Mo1 S3 Ta1 Te1 (No. 10), substitutional W impurity at the Mo site, 1-in-4 replacement
functional: r2SCAN+rVV10
substitution energy E_sub: 0.35 eV

beta-MoGe2 (I4/mmm), La substituting for Mo, 1 in 9
functional: DFT (LDA)
remark: doubtful: it includes the strain energy of another functional's geometry
substitution energy E_sub: 2.47 eV

Al4 Ga4 Se5 Te3 (No. 156), substitutional Cl impurity at the Se site (site 2 of 5), 1-in-20 replacement
functional: PBEsol+D3
remark: doubtful: it includes the strain energy of another functional's geometry
substitution energy E_sub: 0.29 eV

N2 Sc2 Zr1 (No. 166), substitutional Hf impurity at the Sc site, 1-in-14 replacement
functional: PET-OMat-S (machine-learned potential)
substitution energy E_sub: 0.26 eV

Ag1 Pd4 Sc3 (No. 166), substitutional Co impurity at the Pd site (next to 3 Ag, 6 Pd and 5 Sc), 1-in-16 replacement
functional: PET-OMat-S (machine-learned potential)
substitution energy E_sub: 1.32 eV

Ga1 In1 Pd2 Ti2 (No. 187), substitutional Zr impurity at the Ti site, 1-in-12 replacement
functional: DFT-PBEsol
substitution energy E_sub: -0.28 eV

Cu11 In9 (No. 10), substitutional Cd impurity at the In site (site 1 of 5), 1-in-18 replacement
functional: BLYP
remark: doubtful: it includes the strain energy of another functional's geometry
substitution energy E_sub: -0.42 eV

Cu1 F6 K2 Ni1 (No. 139), substitutional Pb impurity at the Cu site, 1-in-4 replacement
functional: TM
remark: doubtful: it includes the strain energy of another functional's geometry
substitution energy E_sub: 0.25 eV

NaAlSi (P4/nmm), Ga substituting for Si, 1 in 8
functional: MACE-MPA-0 (machine-learned potential)
substitution energy E_sub: 0.10 eV

Be1 Cd4 Te5 (No. 8), substitutional Se impurity at the Te site (next to 1 Be), 1-in-15 replacement
functional: DFT-PBEsol
substitution energy E_sub: -0.43 eV

Ga3 Mg1 Sn4 Sr2 (No. 21), substitutional Sb impurity at the Sn site (site 1 of 3), 1-in-12 replacement
functional: PET-OMAD-S (machine-learned potential)
remark: doubtful
substitution energy E_sub: 0.10 eV

ZrTe (P-6m2), Se substituting for Te, 1 in 18
functional: DFT-HSE06
substitution energy E_sub: -0.66 eV

B5 Ga1 P6 (No. 1), substitutional Ge impurity at the B site (site 3 of 5), 1-in-10 replacement
functional: DFT-PBEsol
remark: doubtful: it relaxed to a cell whose proportions differ from the given one's by over 8%
substitution energy E_sub: 2.01 eV

Cd3 Se4 Sn1 (No. 121), substitutional Tl impurity at the Sn site, 1-in-4 replacement
functional: r2SCAN+D3(BJ)
substitution energy E_sub: -0.11 eV

B6 Sc2 Ti1 (No. 162), substitutional Zr impurity at the Sc site, 1-in-12 replacement
functional: r2SCAN+SOC
substitution energy E_sub: -0.43 eV

Ga2 In1 N3 (No. 31), substitutional Cd impurity at the In site, 1-in-4 replacement
functional: DFT-PBEsol
substitution energy E_sub: 2.10 eV

inverse perovskite Sr3SnO, substitutional Lu impurity at the Sr site, 1-in-24 replacement
functional: r2SCAN+SOC
remark: doubtful: it includes the strain energy of another functional's geometry
substitution energy E_sub: 0.73 eV

As5 Nb4 Rh5 (No. 82), substitutional Sb impurity at the As site (8-fold site), 1-in-15 replacement
functional: rev-vdW-DF2
remark: doubtful: it includes the strain energy of another functional's geometry
substitution energy E_sub: 0.29 eV

Cu3 Fr1 Na2 P2 (No. 166), substitutional Rb impurity at the Fr site, 1-in-4 replacement
functional: DFT-r2SCAN
substitution energy E_sub: -0.07 eV

As1 Na2 Tl1 (No. 11), substitutional Li impurity at the Na site (next to 4 As, 5 Na and 3 Tl), 1-in-24 replacement
functional: DFT-HSE06
remark: doubtful: it includes the strain energy of another functional's geometry
substitution energy E_sub: -0.24 eV

Al3 Ga1 Hf2 (No. 166), substitutional Zr impurity at the Hf site, 1-in-8 replacement
functional: DFT-r2SCAN
substitution energy E_sub: -0.32 eV

A15 Nb3Al, substitutional Bi impurity at the Nb site, 1-in-24 replacement
functional: r2SCAN+SOC
remark: doubtful: it includes the strain energy of another functional's geometry
substitution energy E_sub: 0.70 eV

Ag2 Hg1 S2 Se2 Si1 (No. 5), substitutional As impurity at the Se site, 1-in-8 replacement
functional: DFT-r2SCAN
substitution energy E_sub: 1.26 eV

Bi2 Ge2 Te5 (No. 160), substitutional Sb impurity at the Bi site (site 2 of 2), 1-in-8 replacement
functional: PET-OMat-S (machine-learned potential)
remark: doubtful: it includes the strain energy of another functional's geometry
substitution energy E_sub: 0.17 eV